LaRhGe2 in No. 63, geometry optimized at the r²SCAN level, axis convention c < a < b
functional: DFT (r2SCAN)
ballistic-limit conductance per cross-sectional area, current crossing the (001) plane: 0.640 ×10¹⁵ S/m²
ballistic-limit conductance per cross-sectional area, current crossing the (100) plane: 0.561 ×10¹⁵ S/m²
ballistic-limit conductance per cross-sectional area, current crossing the (010) plane: 0.260 ×10¹⁵ S/m²
ballistic-limit conductance per cross-sectional area, current crossing the (110) plane: 0.549 ×10¹⁵ S/m²
ballistic-limit conductance per cross-sectional area, current crossing the (101) plane: 0.596 ×10¹⁵ S/m²
ballistic-limit conductance per cross-sectional area, current crossing the (011) plane: 0.626 ×10¹⁵ S/m²

Sr2Pt2Cd in No. 71, r2SCAN-relaxed structure, a < b < c
functional: LAK
ballistic-limit conductance per cross-sectional area, current crossing the (111) plane: 0.499 ×10¹⁵ S/m²

B2 RhGa in Pm-3m, r2SCAN structure
functional: DFT-PBEsol
ballistic-limit conductance per cross-sectional area, current crossing the (001) plane: 0.583 ×10¹⁵ S/m²
ballistic-limit conductance per cross-sectional area, current crossing the (110) plane: 0.511 ×10¹⁵ S/m²
ballistic-limit conductance per cross-sectional area, current crossing the (111) plane: 0.526 ×10¹⁵ S/m²

Ca2Cu2Ga in No. 71, r2SCAN-relaxed structure, a < b < c
functional: r²SCAN+SOC
ballistic-limit conductance per cross-sectional area, current crossing the (001) plane: 0.222 ×10¹⁵ S/m²
ballistic-limit conductance per cross-sectional area, current crossing the (100) plane: 0.557 ×10¹⁵ S/m²
ballistic-limit conductance per cross-sectional area, current crossing the (010) plane: 0.439 ×10¹⁵ S/m²
ballistic-limit conductance per cross-sectional area, current crossing the (110) plane: 0.563 ×10¹⁵ S/m²
ballistic-limit conductance per cross-sectional area, current crossing the (101) plane: 0.532 ×10¹⁵ S/m²
ballistic-limit conductance per cross-sectional area, current crossing the (011) plane: 0.393 ×10¹⁵ S/m²